Computed values

| crystal | symmetry | system | functional | remark | calculated smallest valence-to-conduction band gap at the same k-point [eV] | experiment |
|---|---|---|---|---|---|---|
| rhombohedral YInSSe<sub>2</sub> | R3m | isolated sheet, N = 3 layers | DFT (LDA) | doubtful: the gap is so narrow that the bands may be crossed or inverted | 0.529 | - |
| Cd3Br4Cl2 | P-1 | sheet, 2 layers | HSE06@PBE | - | 4.418 | - |
| rhombohedral CdGeBr<sub>6</sub> | R3 | isolated sheet, N = 2 layers | PBE+D3(BJ) | - | 1.442 | - |
| β-silicon carbide(110) | - | film thickness: 9.2 Å, termination: H | PBE0@PBE | - | 3.629 | bulk SiC (cubic, F-43m): smallest direct gap = 6.0 eV (300 K) |
| Ba2OS | P3m1 | (11-20) surface, 4.6 Å film | DFT-PBE | - | 2.163 | - |
| hexagonal cadmium selenide | - | - | HSE06@PBE | - | 1.461 | band gap = 1.7 eV (hexagonal) |
| zincite (zinc oxide) | - | (10-10) surface, film 8.5 angstroms in thickness | HSE06@PBE | - | 2.629 | bulk ZnO (P63mc): band gap = 3.3 eV (298 K) |
| rhombohedral GaAlSb<sub>2</sub>(11-20) | R3m | film 8.8 angstroms in thickness | HSE06@PBE | - | 1.522 | - |
| monoclinic Y<sub>2</sub>GaAlN<sub>4</sub> | Cm | - | HSE06@PBE | - | 2.501 | - |
| defect stannite zinc thiogallate | - | - | DFT-PBEsol | - | 1.930 | - |
| InGaAlAs3 | Imm2 | (100) surface, 4.1 Å film | HSE06@PBE | - | 2.139 | - |
| orthorhombic PtGeSe | Pca2<sub>1</sub> | - | HSE06@PBE | - | 1.431 | - |
| Mg3Zn2O5 | Immm | (001) surface, 15.0 Å film | PBE0@PBE | - | 3.768 | - |
| yttrium orthoaluminate | - | film with its surfaces parallel to the (11-20) planes, about 8 Å thick, orientation given in the ordered crystal's axes, with selenium in place of the outermost oxygen | DFT-r2SCAN | - | 3.068 | - |
| monoclinic Al<sub>2</sub>B<sub>3</sub>N<sub>5</sub>(100) | C2 | film 12.5 angstroms in thickness | HSE06@PBE | - | 5.032 | - |
| monoclinic WMoO<sub>6</sub> | Pm | - | vdW-DF-C09 | - | 2.128 | - |